First-principles data

B3 N4 Ti1 (Pm, No. 6) by HSE06 → electronic DOS in a window of about ±0.2 eV centered on the Fermi energy 0.134 states/eV per atom